Computed values

- V3Cr in No. 12: DFT-r2SCAN (remark: doubtful: this method may have relaxed the cell to another structure than the given one) D(E) averaged from about 0.4 eV below to about 0.4 eV above EF 1.137 states/eV per atom, Hill shear modulus 51.21 GPa, VRH Young's modulus 142.1 GPa
- LaPd2Au in Pmma, (001) surface, 13.7 Å film: DFT-HSE06 computed energy gap 0.00 eV
- Na3Ag3Mn3Te5S in No. 8, close dopant pair: r2SCAN+rVV10 (remark: not the ground state; doubtful: it includes the strain energy of another functional's geometry) pair interaction energy (negative = attractive) -0.292 eV
- Ag7In in Fm-3m, Sn substituting for In, 1 in 4: N12 D(E) averaged from about 0.4 eV below to about 0.4 eV above EF 0.247 states/eV per atom